Computed values

Compound & Space group & System & Theory & Remark & Result \\
\hline
missing sulfur atom with 2 added fluorine atoms near the monolayer-WS2/amorphous-HfO2 interface & - & interface 1, 1.5 Å deep in the monolayer WS2 & HISS & one site in one model; includes a wider rearrangement of the stack; involves a charge at which the stack's own anions bond to each other; the same calculation in HSE06 missed its lab check & E(+2/0) − E_v, 1L-WS2 0.44 eV \\
θ-Al2O3 & C2/m & F on O's site next to interstitial H, charge -1, spin 1/2, on the O site with 3 Al at a mean 1.83 Å, about C1 symmetry, nucleus: Al with 3 O at 1.76 to 1.80 Å and 1 F at 1.93 Å, with the most spin & r2SCAN on HSE06 geometries & this charge is never the stable one; the isotropic part lacks core polarization & ²⁷Al isotropic hyperfine coupling constant 651 MHz; ²⁷Al anisotropic hyperfine constant b (A∥ = a + 2b) 28.5 MHz \\
LaAlO3 (amorphous) & - & reaction Al-O + CH3OH → Al-OCH3 + H-O of one molecule with one Al-O bond, Al–O scission at a site chosen as representative, 1.81 Å bond, target Al bound to 4 O, leaving-group O shared by 2 Al and 2 La at 94°, 97° and 158° to the cleaved bond & rev-vdW-DF2 on r2SCAN+rVV10 geometries & barely checked against measurements; a learned potential made the glass; other bonds change too; probably about 0.2 eV too low, to judge by coupled cluster on molecules; the search is unsure in glasses with a metal; the attacked bond doesn't fully break & reaction barrier measured from the free molecule and the empty glass 3.16 eV \\
In-Ga-Zn oxide (amorphous, 1:4:1 metal atomic ratio) & - & O atom (bonded to 2 Ga and 1 Zn; 2.66 Å from the defect) at an O vacancy holding one H (charge +1; as H on metal; the missing O was bonded to 1 In, 1 Ga and 1 Zn; nearest metals Ga at 1.9 Å, In at 2.1 Å, Zn at 2.2 Å, Ga at 3.5 Å and Zn at 3.6 Å) & r2SCAN & such values missed their lab check; a learned potential made the glass & ¹⁷O quadrupolar coupling constant C_Q 4.81 MHz; η_Q 0.49 \\
W(110) (clean surface) & - & Cl atom (bonded to 3 W of the surface) of the adsorbed product of the step AlCl3 → AlCl2* + Cl*, coverage 0.88 × 10¹⁴ cm⁻² & PBEsol ΔSCF on r2SCAN+rVV10 geometries & its lab check passed, but had no case like this; the product may have lower forms & Cl 2p3/2 core-level binding energy (CLBE, Fermi-level reference, aligned to one measured peak) 199.66 eV \\
wurtzite GaN & P63mc & Re on Ga's site, charge +1, spin 1/2, about Cs symmetry, nucleus: Ga with 4 N at 1.92 to 2.00 Å, 3.1 Å from the atom with the most spin, mean of 4 alike & DD-PBE0 on HSE06 geometries & the isotropic part lacks core polarization & isotropic hf interaction constant a of ⁶⁹Ga 85.8 MHz; dipolar hyperfine coupling T(⁶⁹Ga) (A∥ = A_iso + 2T) 5.45 MHz \\
bare C54-TiSi2(001) & - & C atom (bonded to 3 H and N; C-N 1.47 Å; one of 3 alike) of intact adsorbed W(NtBu)2(NMe2)2, coverage 0.64 per nm² & RPBE ΔSCF on r2SCAN+rVV10 geometries & not checked against measurements; the thin slab distorts; the surface is metastable, as it has a lower form; partly dissociated, with a bond stretched by over 18%; a bond of the surface opens & core-level C 1s binding-energy shift (relative to C bonded to 3 H and N in gaseous W(NtBu)2(NMe2)2, after adding the adsorbate-free surface's work function) -1.96 eV \\
cubic Y2O3 & - & Sc_Y center, defect charge 0, at the Y position coordinated by 6 oxygen atoms at 2.28 Å & r2SCAN & such values missed their lab check, which had only other elements & Y 3d binding-energy shift from the defect-free crystal in the initial-state approximation (average of 6 atoms 3.5 Å from the defect center) 0.02 eV; Y 3d binding-energy shift from the defect-free crystal in the initial-state approximation (average of 3 atoms 4.0 Å from the defect center) 0.02 eV \\
amorphous gallium zinc oxide with an atomic Ga:Zn ratio of 1:2 & - & H atom (neighbours Zn at 1.61 Å (which has 3 O), Zn at 1.62 Å (3 O); nearest O at 2.69 and 2.83 Å) at interstitial H (charge -1; as H on metal; nearest metals Zn at 1.6 Å, Zn at 1.6 Å, Ga at 3.0 Å, Zn at 3.5 Å and Zn at 3.6 Å) & HSE06 on r2SCAN geometries & such values missed their lab check, which had only other elements; a learned potential made the glass; usually not the lowest form at this charge; includes a lasting rearrangement of the glass & ²H NMR quadrupolar coupling parameter C_Q 0.085 MHz; η_Q 0.33 \\
CHC(C)N* → CHCC* + N* on Co/Si-terminated CoSi2(110) & - & - & rev-vdW-DF2 & not checked against measurements & Δ_rE for separately adsorbed species 0.85 eV \\
In-Ga-Zn oxide (amorphous, 1:3:2 metal atomic ratio) & - & O atom (bonded to 1 Ga and 2 Zn; to 1 Ga and 3 Zn without the defect; 2.84 Å from the defect) at an O vacancy holding one H (charge +1; as H on metal; the missing O was bonded to 1 Ga and 3 Zn; nearest metals Zn at 1.9 Å, Zn at 1.9 Å, Ga at 2.4 Å, Zn at 3.0 Å and Ga at 3.4 Å) & r2SCAN & not checked against measurements; a learned potential made the glass; without the cell's charged background, about 0.2 eV higher per unit of positive charge; with the core hole its sign may differ & O 1s XPS binding energy shift (initial-state approximation) referenced to the mean of all O sites in the defect-free film -0.50 eV; initial-state contribution to the O 1s binding energy shift, referenced to the same atom with no defect present -0.86 eV \\
NiF2 surface with (110) orientation & - & top Ni atom (originally bonded to 5 F) carrying 1 HCOO (the surface has 1 F fewer), surface area of 1.20 nm² per cell & r2SCAN+rVV10 & - & Bader charge on Ni 1.46 e; overall QTAIM (Bader) charge of the ligands -0.67 e; Δz(Ni), outward positive 0.07 angstrom; shortest nickel–surface bond length 2.01 angstrom; number of remaining Ni–surface bonds 5 \\
amorphous gallium zinc oxide with an atomic Ga:Zn ratio of 1:1 & - & O atom (of a hydroxyl; neighbours Ga at 1.93 Å (which has 5 O), Zn at 2.04 Å (5 O); H at 0.984 Å; 0.98 Å from the defect) at interstitial H (charge -1; as a hydroxyl; nearest metals Zn at 2.6 Å, Ga at 2.6 Å, Zn at 2.7 Å, Zn at 2.8 Å and Ga at 2.9 Å) & r2SCAN ΔSCF & a learned potential made the glass; metals trap two of the electrons; without the cell's charged background, about 0.2 eV higher per unit of positive charge & O 1s core-level shift (CLS) from the mean O binding energy in the pristine film 0.13 eV \\
unsupported (111) thin film of brookite-phase TiO2 with 6 cation layers & - & indexing cell: 9.2 × 5.4 × 5.1 Å, adsorbates: none & LDA on r2SCAN+rVV10 geometries & not checked against measurements; these methods wrongly put other TiO2 phases below rutile & energy relative to bulk rutile (P42/mnm) 182.9 meV per cation; energy of the parent bulk crystal relative to bulk rutile (P42/mnm) -31.7 meV per cation \\
hydroxylated m-HfO2(001) surface at a bridging OH coverage of 7.6 nm⁻² & - & band of the Mo-Cl stretch of Cl bonded to Mo (one mode per cell) at the reacting site after the step O-H* + MoO2Cl2 → O-MoO2Cl* + HCl, in-plane cell area of 1.1 nm² & PBEsol & the product may have lower forms & mean internuclear distance r of the bonds taking part in the stretch 2.367 angstrom \\
gas-phase ligand exchange via proton transfer ScBr3 + (CH3)2NNH2 → Sc(CH3N(CH3)NH)Br2 + HBr & - & - & CCSD(T)//ωB97X-D3(BJ) & the same calculation in ωB97M-V missed its lab check on transition metals' reaction enthalpies & H(products) − H(reactants) at 298 K -1.2 kJ mol⁻¹ \\
the aqueous cleavage of the Si-H bond of Si(CH3)3-H (a cluster model of hydrogen-rich SiC or SiCO) by HF & - & 3 further explicit waters, etchant at 1 mol/L, direct path with no adduct & LC-ωPBE-D3(BJ)/SMD//B3LYP-D4 & this method missed its lab check; the change with temperature is unreliable & log10 of the per-bond transition state theory rate in s⁻¹ at 80 °C in 1 M etchant -8.0 \\
W((CH3)3CN)2(N(CH3)2)2 adsorbed on Si-terminated tetragonal WSi2(112) & - & - & rev-vdW-DF2 & this method missed its lab check on binding energies & ΔG of adsorption at 200 °C and a pressure of 10 Pa, harmonic adsorbate model -1.16 eV; ΔG of adsorption at 300 °C and a pressure of 10 Pa, harmonic adsorbate model -0.76 eV; ΔG of adsorption at 400 °C and a pressure of 10 Pa, harmonic adsorbate model -0.37 eV \\
antipolar o-HfO2 (001) film (Pbca, freestanding, 6 cation layers thick) & - & 10.0 × 5.2 × 5.0 Å cell setting, bare surfaces, 2 Hf replaced by La in the 2nd cation layer and 1 O removed from the slab per 52 Å² cell & r2SCAN+rVV10 & not checked against measurements; includes a lasting rearrangement of the host & site-averaged lanthanum effective coordination number 6.3; average length of the bonds formed by lanthanum 2.466 angstrom; average Bader charge of La 2.17 e; distance between the two closest La atoms 4.17 angstrom; shortest La–V_O distance 1.91 angstrom; mean per-bond change in bond vector at large distances from the dopants 0.05 angstrom \\
H_i in a-InGaSnZnO (In:Ga:Sn:Zn = 2:1:1:2) & - & - & DD-PBE0 & a learned potential made the glass; not checked against measurements; some of its traps are shallow in r2SCAN, and may ionise in a larger cell & sample-to-sample standard deviation of the +1/-1 charge-state transition level, between the ground-state sites of each charge 0.22 eV \\
zircon-type ZrSiO4 & - & nearest-neighbor P_Si–Al_Si pair, lowest-energy configuration for each charge state & HSE06 & the pair may not be bound; not checked against measurements & relaxation volume at charge -2, Fermi level at the top of the valence band 11.3 Å3; relaxation volume of the defect with charge -2, electron chemical potential at the CBM 2.5 Å3; strain derivative of the defect formation energy, dE_f/dε, for biaxial tension in the (001) plane, q = -2, E_F at the VBM -72 meV/%; strain derivative of the defect formation energy for uniaxial stress along [100] (tensile strain positive), charge state -2, E_F at the VBM, minimum over defect orientations -46 meV/%; strain coefficient of the formation energy (tension positive) for uniaxial loading along [100] with free lateral relaxation, most positive over orientations, charge -2, Fermi level at E_V -23 meV/% \\
gas-phase reaction Hf(N(CH3)2)4 + H2O2 → Hf(N(CH3)2)3(OOH) + HN(CH3)2 & - & - & ωB97X-D3(BJ) & - & Δ_rS(298 K, 1 bar) 2.5 J/(mol K); zero-point energy correction to the reaction enthalpy 7.1 kJ mol⁻¹ \\
Rh(CH2CHCH2)(CO)2 adsorbed on the Si-terminated (011) surface of MnP-type RhSi (axes b < a < c) with 12.6 Si per nm² adsorbed beforehand & - & in-plane cell area 1.58 nm² & r2SCAN+rVV10//rev-vdW-DF2 & the same calculation in rev-vdW-DF2 missed its lab check on clean surfaces; an adsorbed state may be short-lived; the search may have missed a lower arrangement of the layer & adsorption energy E_ads (negative = bound) -2.15 eV; coverage-induced change in adsorption energy from the clean surface (positive if weaker) 1.00 eV \\
MgO & Fm-3m & N on O's site next to Na on Mg's site, charge +3, spin 1/2, about C1 symmetry, nucleus: N with 2 O at 1.36 to 1.37 Å, 3 Mg at 1.96 to 2.35 Å and 1 Na at 2.31 Å, part of the defect and with the most spin & DD-PBE0 on HSE06 geometries & - & isotropic hyperfine parameter A_iso of ¹⁴N 42.6 MHz; dipolar hyperfine coupling T of ¹⁴N (A∥ = A_iso + 2T) 37.6 MHz; ¹⁴N quadrupole coupling constant e²qQ/h 5.02 MHz; Voronoi spin population of the atom 0.576 electrons \\